{"formula": "one adsorbed Ni atom on a (110)-oriented Mo substrate compressed by 1.5% along both in-plane directions", "xc": "RPBE", "remark": "not checked against measurements", "adatom migration barrier for hopping in the most favorable direction [eV]": 0.382}
{"formula": "interstitially incorporated Ca in amorphous In2O3", "case": "charge +2, Fermi level at mid-gap, mean over cells' lowest sites", "xc": "PBEsol on r2SCAN geometries", "remark": "not checked against measurements; a learned potential made the glass", "dissolution energy relative to bulk Ca [eV]": -5.80, "formation energy with μ_Ca set to the energy of an isolated Ca atom [eV]": -7.90}
{"formula": "wurtzite BeO", "sg": "P6_3mc", "case": "Li-Li pair (Li(Be)–Li(Be)), in its lowest form at each charge", "xc": "HSEsol", "remark": "not checked against measurements", "relaxation volume in charge state -1 with the Fermi level at the valence band maximum [Å³]": 9.6, "relaxation volume ΔV_rel of the -1 charge state, Fermi energy at the conduction band edge [Å³]": 1.6, "linear strain dependence of the formation energy under in-plane biaxial tension on (001), defect charge -1, Fermi level pinned at the valence band edge [meV/%]": -354, "dE_f/dε for uniaxial stress ∥ [100] (ε > 0 in tension, q = -1, EF = E_VBM, min. over orientations) [meV/%]": -137, "max. dE_f/dε over orientations (uniaxial stress ∥ [100], tensile ε > 0, q = -1, EF = E_VBM) [meV/%]": -130}
{"formula": "SiH2Cl2* dissociation to SiHCl2* and H* on the Co/Si-terminated CoSi(100) surface at a preadsorbed CH2CHCH2 coverage of 3.4 nm⁻²", "case": "1.17 nm² cell", "xc": "optB88-vdW//rev-vdW-DF2", "remark": "the same calculation in rev-vdW-DF2 missed its lab check on clean surfaces' barriers; the layer rearranges into a higher form than its reference, and a lower one may exist; an adsorbed state may be short-lived; it may split as it lands", "reaction barrier measured from the adsorbed reactant [eV]": 0.22}
{"formula": "4-atom silver nucleus on the surface of monolayer MoSe2", "case": "lowest form found, unreacted with the surface", "xc": "r2SCAN+rVV10", "remark": "this method missed its lab check", "energy gain per atom on clustering of isolated adatoms (positive if clustering is favorable) [eV]": 0.86, "energy per metal atom referenced to the bulk phase of the metal [eV]": 1.46, "E_bind per atom, free-atom reference (positive = stable) [eV]": 1.71, "splitting energy into 2-atom + 2-atom adsorbed clusters [eV]": 1.35}
{"formula": "RhCl(CO)2 adsorbed on Rh(211) precovered with 7.5 NH per nm²", "case": "1.07 nm² cell", "xc": "RPBE//rev-vdW-DF2", "remark": "the same calculation in rev-vdW-DF2 missed its lab check on clean surfaces; the layer rearranges into a higher form than its reference, and a lower one may exist; an adsorbed state may be short-lived; it may split as it lands", "change in adsorption energy relative to the clean surface (positive = weaker binding) [eV]": 1.27}
{"formula": "bare Si0.5Ge0.5(100), with buckled dimers (p(2×2))", "case": "Si atom (bonded to 2 H and 2 I) of intact adsorbed SiH2I2, coverage 0.82 per nm²", "xc": "r2SCAN ΔSCF on r2SCAN+rVV10 geometries", "remark": "not checked against measurements; one random arrangement of the alloy; at best metastable, as a reacted form is lower; less sure, as electrons probably drifted into a level that the hole pulls down", "Si 2p3/2 binding energy minus that of Si coordinated by 2 H and 2 I in gas-phase SiH2I2 [eV]": -1.18, "final-state component of the Si 2p3/2 CLS vs Si bonded to 2 H and 2 I in SiH2I2(g) [eV]": -1.98}
{"formula": "aqueous Si(SiH3)3–Br + H3O⁺ acid hydrolysis reaction (Si–Br cleavage, cluster model of Si following a halogen etch)", "case": "1 further explicit water, etchant at 1 mol/L, associative path", "xc": "ωB97M-V/SMD//B3LYP-D4", "remark": "this method missed its lab check; with so few waters the separated reactants lie too high, so the etchant seems too reactive", "Gibbs free energy of the reactant complex relative to the separated reactants at 25 °C [kJ/mol]": 39.3, "Gibbs free energy change for forming the intermediate adduct from the separated reactants at 25 °C [kJ/mol]": 76.6, "Gibbs free energy change from the separated reactants to the product complex at 25 °C [kJ/mol]": 84.8}
{"formula": "heavily doped SiGe (F-43m) with 3.12% substitution of Si by O ([O] = 7.3×10²⁰ cm⁻³)", "case": "ordered alloy, periodic array of neutral dopants, at the undoped r2SCAN lattice, site symmetry 3m, no spin-orbit coupling", "xc": "LAK on r2SCAN geometries", "remark": "not checked against measurements; another form is close in energy, and other methods may prefer it", "theoretical ε̄ − EV of the second-lowest in-gap impurity band [eV]": 0.92, "theoretical bottom of the second-lowest impurity band in the gap above the valence band edge [eV]": 0.52, "theoretical top of the second-lowest impurity band in the band gap, measured from the valence band maximum [eV]": 1.07, "band filling of the second-lowest impurity band inside the gap [%]": 0.0, "second-lowest in-gap impurity-band weight on O [%]": 5, "localization on the atoms neighbouring O of the second-lowest in-gap impurity band [%]": 47}
{"formula": "single Cu adatom at a square-microfacet (A-type) step on the Ag(111) surface", "xc": "r2SCAN+rVV10", "adatom energy at the step bottom relative to the terrace [eV]": -0.648}
{"formula": "(001) facet of monoclinic ZrO2 hydroxylated to 7.5 bridging OH sites per nm²", "case": "band of the antisymmetric deformation of CH3 bonded to Si (6 modes per cell) at the reacting site after the step O-H* + SiMe3(NMe2) → O-SiMe3* + HNMe2, 1.1 nm² cell", "xc": "GGA-PBEsol", "remark": "not checked against measurements; the product may have lower forms; rough, from few k-points", "per-cell infrared absorption intensity summed over x and y in the surface plane [km/mol]": 7.8}
{"formula": "GaP", "sg": "F-43m", "case": "substitutional Si on the Ga site at the Ga core of the undissociated 60° dislocation, Burgers vector 1/2⟨110⟩, line along ⟨110⟩, glide plane (111), core structure: glide set, with a 5/7 ring and a single period, one defect per 15.4 Å of line", "xc": "HSE06 on r2SCAN geometries", "remark": "the same calculation in r2SCAN missed its lab check in Si; includes the potential of a charged line, which depends on the cell", "defect–dislocation binding energy at midgap EF, q = -1 at the core and q = +1 in the bulk, positive for attraction [eV]": 0.67, "defect–dislocation interaction energy at defect charge q = +1, with attraction counted as positive [eV]": 0.41}
{"formula": "2H-MoTe2", "sg": "P6_3/mmc", "case": "Cd-on-Mo substitution (Cd(Mo)), in the growth that favours it most, with chemical potentials relative to the elements of -1.03 eV for Cd and -0.92 eV for Mo", "xc": "r2SCAN+rVV10 with HSE06 band edges", "remark": "not checked against measurements", "charge-state +1 formation energy (EF at the VB maximum) [eV]": 3.12, "charge-state 0 formation energy (EF at the VB maximum) [eV]": 3.45, "charge-state -1 formation energy (EF at the VB maximum) [eV]": 4.09, "charge-state -2 formation energy (EF at the VB maximum) [eV]": 5.06, "formation energy ΔEf with the Fermi level at the center of the bandgap [eV]": 3.45}
{"formula": "alpha-Al2O3", "case": "Ca-Hf pair (Ca(Al)–Hf(Al)), charge +2, spin 1, about C1 symmetry, nucleus: O with 3 Al at 1.86 to 1.93 Å and 1 Ca at 2.14 Å, 2.14 Å from the atom with the most spin", "xc": "r2SCAN on HSE06 geometries", "electric quadrupole interaction constant eQV_zz/h of O-17 [MHz]": -5.45, "local spin population from Voronoi analysis [electrons]": 0.377}
{"formula": "α-quartz SiO2", "case": "F interstitial defect (F(i)), net spin 0 μB at charge +1 and 1 μB at charge 0, in a metastable form at charge +1", "xc": "DD-r2SCAN", "remark": "the same atoms are lower as another defect; such values missed their lab check", "lattice relaxation energy in charge state 0, starting from the relaxed structure of charge state +1 [eV]": 6.20}
{"formula": "polar o-HfO2 co-doped on the cation sublattice with La (6.25%) and V (6.25%)", "case": "stress-free, one quasi-random Hf28La2V2O64 cell", "xc": "r²SCAN", "remark": "not checked against measurements", "theoretical energy gap (counting any defect levels) [eV]": 2.09}